DFT results

Within PBEsol, Zr₂Nb₂CN (space group P2/m) is found to have a mean distance from the Nb site to its 3 nearest neighbours of 2.176 Å.